Calculated properties

Within r²SCAN, Na$_{3}$B$_{20}$ (Cmmm) is found to have a root-mean-square displacement of sodium atoms along a at 298 K of 0.125 Å, a Na rms displacement from equilibrium along b, ⟨u_b²⟩^(1/2), at 298 K of 0.126 Å, an rms displacement of Na along c at 298 K of 0.115 Å, a root-mean-square displacement of boron atoms along a at 298 K of 0.063 Å, a B rms displacement from equilibrium along b, ⟨u_b²⟩^(1/2), at 298 K of 0.062 Å and an rms displacement of B along c at 298 K of 0.071 Å.
MnCoAl2 (P4/mmm) was studied in r²SCAN, where its rms displacement of Mn along c at 298 K equals 0.066 Å, its Mn RMS displacement ⊥ c at 298 K equals 0.066 Å, its rms displacement of Co along c at 298 K equals 0.074 Å, its Co RMS displacement ⊥ c at 298 K equals 0.059 Å, its rms displacement of Al along c at 298 K equals 0.071 Å and its Al RMS displacement ⊥ c at 298 K equals 0.065 Å.
Within r²SCAN+U, La$_{2}$ZnVO$_{6}$ (P2$_{1}$/c) is found to have a root-mean-square displacement of vanadium atoms along a at 298 K of 0.062 Å, a V rms displacement from equilibrium along b, ⟨u_b²⟩^(1/2), at 298 K of 0.064 Å, an rms displacement of V along c at 298 K of 0.063 Å, a root-mean-square displacement of oxygen atoms along a at 298 K of 0.084 Å, an O rms displacement from equilibrium along b, ⟨u_b²⟩^(1/2), at 298 K of 0.089 Å and an rms displacement of O along c at 298 K of 0.083 Å.
1T-Li$_{2}$MnO$_{2}$ was studied in r²SCAN+U, where its rms displacement of Li along c at 298 K equals 0.093 Å, its Li RMS displacement ⊥ c at 298 K equals 0.097 Å, its rms displacement of Mn along c at 298 K equals 0.082 Å, its Mn RMS displacement ⊥ c at 298 K equals 0.080 Å, its rms displacement of O along c at 298 K equals 0.078 Å and its O RMS displacement ⊥ c at 298 K equals 0.078 Å.
CaRh$_{2}$O$_{4}$ (Pnma) was studied in r²SCAN, where its root-mean-square displacement of oxygen atoms along a at 298 K equals 0.076 Å, its O rms displacement from equilibrium along b, ⟨u_b²⟩^(1/2), at 298 K equals 0.062 Å and its rms displacement of O along c at 298 K equals 0.067 Å.
CaAl$_{2}$Ge$_{2}$O$_{8}$ (P-3) was studied in r²SCAN, where its rms displacement of O along c at 298 K equals 0.093 Å and its O RMS displacement ⊥ c at 298 K equals 0.102 Å.
Within r²SCAN+rVV10, Mg$_{2}$CdZnSe$_{4}$ (I-42m) is found to have an rms displacement of Mg along c at 298 K of 0.122 Å, a Mg RMS displacement ⊥ c at 298 K of 0.123 Å, an rms displacement of Cd along c at 298 K of 0.138 Å, a Cd RMS displacement ⊥ c at 298 K of 0.130 Å, an rms displacement of Zn along c at 298 K of 0.122 Å and a Zn RMS displacement ⊥ c at 298 K of 0.123 Å.
SrNi(SO$_{4}$)$_{2}$ (R-3) was studied in r²SCAN+U, where its rms displacement of Sr along c at 298 K equals 0.117 Å, its Sr RMS displacement ⊥ c at 298 K equals 0.096 Å, its rms displacement of Ni along c at 298 K equals 0.082 Å, its Ni RMS displacement ⊥ c at 298 K equals 0.074 Å, its rms displacement of S along c at 298 K equals 0.079 Å and its S RMS displacement ⊥ c at 298 K equals 0.069 Å.
Within r²SCAN, Rb$_{2}$MgFeH$_{6}$ (P-3m1) is found to have an rms displacement of H along c at 298 K of 0.159 Å and a H RMS displacement ⊥ c at 298 K of 0.183 Å.
Li$_{2}$CrCl$_{4}$ (C2/c) was studied in r²SCAN+U, where its root-mean-square displacement of chlorine atoms along a at 298 K equals 0.128 Å, its Cl rms displacement from equilibrium along b, ⟨u_b²⟩^(1/2), at 298 K equals 0.129 Å and its rms displacement of Cl along c at 298 K equals 0.139 Å.
Within r²SCAN, BaSrPdF$_{6}$ (Aea2) is found to have a root-mean-square displacement of palladium atoms along a at 298 K of 0.100 Å, a Pd rms displacement from equilibrium along b, ⟨u_b²⟩^(1/2), at 298 K of 0.100 Å, an rms displacement of Pd along c at 298 K of 0.084 Å, a root-mean-square displacement of fluorine atoms along a at 298 K of 0.135 Å, a F rms displacement from equilibrium along b, ⟨u_b²⟩^(1/2), at 298 K of 0.134 Å and an rms displacement of F along c at 298 K of 0.135 Å.
IrAsSe (Pca2$_{1}$) was studied in r²SCAN, where its root-mean-square displacement of iridium atoms along a at 298 K equals 0.049 Å, its Ir rms displacement from equilibrium along b, ⟨u_b²⟩^(1/2), at 298 K equals 0.049 Å, its rms displacement of Ir along c at 298 K equals 0.049 Å, its root-mean-square displacement of arsenic atoms along a at 298 K equals 0.055 Å, its As rms displacement from equilibrium along b, ⟨u_b²⟩^(1/2), at 298 K equals 0.055 Å and its rms displacement of As along c at 298 K equals 0.055 Å.
CsEuSiS4 (P212121) was studied in r²SCAN+rVV10, where its root-mean-square displacement of cesium atoms along a at 298 K equals 0.213 Å, its Cs rms displacement from equilibrium along b, ⟨u_b²⟩^(1/2), at 298 K equals 0.145 Å, its rms displacement of Cs along c at 298 K equals 0.128 Å, its root-mean-square displacement of europium atoms along a at 298 K equals 0.103 Å, its Eu rms displacement from equilibrium along b, ⟨u_b²⟩^(1/2), at 298 K equals 0.110 Å and its rms displacement of Eu along c at 298 K equals 0.116 Å.
Within r²SCAN, monoclinic Y$_{2}$MoO$_{6}$ is found to have a root-mean-square displacement of yttrium atoms along a at 298 K of 0.071 Å, an Y rms displacement from equilibrium along b, ⟨u_b²⟩^(1/2), at 298 K of 0.071 Å, an rms displacement of Y along c at 298 K of 0.068 Å, a root-mean-square displacement of molybdenum atoms along a at 298 K of 0.066 Å, a Mo rms displacement from equilibrium along b, ⟨u_b²⟩^(1/2), at 298 K of 0.070 Å and an rms displacement of Mo along c at 298 K of 0.065 Å.
lanthanum strontium aluminate (I4mm) was studied in r²SCAN, where its rms displacement of Sr along c at 298 K equals 0.061 Å, its Sr RMS displacement ⊥ c at 298 K equals 0.070 Å, its rms displacement of La along c at 298 K equals 0.058 Å, its La RMS displacement ⊥ c at 298 K equals 0.066 Å, its rms displacement of Al along c at 298 K equals 0.073 Å and its Al RMS displacement ⊥ c at 298 K equals 0.056 Å.
Within r²SCAN, Ca$_{3}$Al$_{2}$(SeO$_{3}$)$_{6}$ (R-3c) is found to have an rms displacement of O along c at 298 K of 0.111 Å and an O RMS displacement ⊥ c at 298 K of 0.088 Å.